DFT results

* hexagonal BTO in P6_3/mmc, hexagonal: optPBE-vdW calculated widest gap in the density of states around E_F 1.881 eV, calculated energy gap between occupied and unoccupied states 1.881 eV; vs measured: BaTiO3 (P4mm): band gap = 3.2 eV (undoped)
* copper(II) tantalate in Immm, orthorhombic, Ta-site Sn (Sn_Ta), 1 in every 8 substituted: HSE06 (remark: doubtful) calculated widest gap in the density of states around E_F 1.575 eV; vs measured: undoped CuTa2O6 (phase not stated): band gap = 2.4 eV (approximate)
* Chevrel-phase Mo3Se4, Se-site Te (Te_Se) (3-fold site), doped with 6.25% tellurium: HSE06 calculated widest gap in the density of states around E_F 1.393 eV, calculated energy gap between occupied and unoccupied states 0.098 eV; vs measured: undoped Mo3Se4 (Chevrel phase, R-3): band gap = 0 eV (a metal, no gap)
* Ge8S3SeTe4 in P1: r²SCAN calculated widest gap in the density of states around E_F 0.522 eV, calculated energy gap between occupied and unoccupied states 0.522 eV
* YSc3C2S2 in P3m1, trigonal: HSE06 calculated widest gap in the density of states around E_F 0.488 eV, calculated energy gap between occupied and unoccupied states 0.488 eV
* MnGa2S2Se2 in P1, neutral S interstitial, 35-atom cell: HSE06 calculated widest gap in the density of states around E_F 2.384 eV, calculated energy gap between occupied and unoccupied states 2.384 eV, total spin magnetic moment of the cell 25 μB, max. atomic spin moment m_s 4.524 μB
* scandium tantalate in P2_1, monoclinic, O-site N (N_O) (site 4 of 4), doped with 6.25% nitrogen: PBE0 (remark: doubtful) calculated widest gap in the density of states around E_F 3.351 eV
* Mg2CdZnS4 in P3m1, neutral Mg interstitial, 48-atom cell: DD-r2SCANH calculated widest gap in the density of states around E_F 2.645 eV, calculated energy gap between occupied and unoccupied states 2.645 eV
* tribarium silicate in I4/mcm, tetragonal: DD-r2SCANH calculated widest gap in the density of states around E_F 6.261 eV, calculated energy gap between occupied and unoccupied states 6.261 eV
* stannite Cu2HgGeS4, Hg-site Sn (Sn_Hg), 1 in every 4 substituted: CAM-B3LYP calculated widest gap in the density of states around E_F 2.852 eV, calculated energy gap between occupied and unoccupied states 2.852 eV; vs measured: undoped Cu2HgGeS4 (high-temperature orthorhombic, Pmn21): band gap = 1.6 eV
* BeCu2I4 in I-42m, tetragonal, Cu-site Mg (Mg_Cu), 1 in every 10 substituted: HSE06 calculated widest gap in the density of states around E_F 2.679 eV, calculated energy gap between occupied and unoccupied states 0.588 eV, total spin magnetic moment of the cell 1 μB, max. atomic spin moment m_s 0.413 μB
* La3CrAlS7 in P6_3, hexagonal: LC-ωPBE (remark: doubtful) calculated widest gap in the density of states around E_F 4.050 eV